Q: What does r2SCAN+rVV10 give for NaFePdF<sub>6</sub> (#149)?
A: The E<sub>f</sub> is -2.32 eV/atom.

Task: estimate the DFT-r2SCAN result for SrPd<sub>2</sub>B<sub>2</sub>C (#139).
Answer: E<sub>f</sub> -0.43 eV/atom